- Sn2Ge3S7Se3, sheet: rSCAN (remark: doubtful) electron affinity (EA) 5.6 eV
- GaIn2S3, atomically thin sheet: DFT-PBEsol (remark: doubtful) electron affinity (EA) 4.6 eV
- TiSiO4 (Cmmm), (010) surface, 15.9 Å film: DFT-PBE electron affinity (EA) 6.6 eV
- hexagonal Ge3Si (P63mc, No. 186), (10-10) surface, film thickness: 3.4 Å, termination: H: DFT (LDA) electron affinity (EA) 3.2 eV
- monoclinic HfO2 (P21/c, No. 14), (010) surface, thickness t = 10.4 Å: DFT-PBE (remark: doubtful: the cell's symmetry or starting geometry may have kept it from a lower structure) electron affinity (EA) 2.0 eV; vs observed: HfO2 (phase not stated): electron affinity 2.7 eV
- Mo4SSe7, neutral missing Se atom (site 1 of 3) in a sheet, 36 atoms per supercell: DFT-PBE (remark: doubtful) electron affinity (EA) 4.2 eV
- FH4N-I, (10-10) surface, thickness t = 11.3 Å: r²SCAN+D3(BJ) electron affinity (EA) 0.7 eV
- orthorhombic CdMgO4Zn2 (Amm2, No. 38), (010) surface, thickness t = 7.9 Å: DFT-PBEsol electron affinity (EA) 5.6 eV
- Ta2O5 (Cmmm), (010) surface, 13.1 Å film: DFT-PBE electron affinity (EA) 4.7 eV; vs observed: Ta2O5 (phase not stated): electron affinity 3.3 eV
- monoclinic MoS2Se2W (Cm, No. 8), atomically thin sheet, 2 ML: vdW-DF (remark: doubtful) electron affinity (EA) 4.1 eV
- zinc-blende AsB, (110) surface, thickness t = 20.4 Å: DFT-r2SCAN electron affinity (EA) 4.7 eV
- ZnSe, (110) film, about 12 Å thick, with Te for the outermost Se: DFT-HSE06 electron affinity (EA) 3.4 eV
- monoclinic PtS4Sn (P2/m, No. 10), atomically thin sheet, 2 ML: DFT-PBE electron affinity (EA) 4.9 eV
- rhombohedral Li2NbO6Ta (R-3, No. 148), (11-20) surface, thickness t = 7.8 Å: DFT-PBE electron affinity (EA) 4.2 eV
- trirutile MgO6Ta2, (001) surface, thickness t = 4.6 Å: HSE06@PBE electron affinity (EA) 5.2 eV
- β-N4Si3, (0001) surface, thickness t = 5.8 Å: PBE+D3 electron affinity (EA) 3.6 eV; vs observed: N4Si3 (amorphous): electron affinity 2.1 eV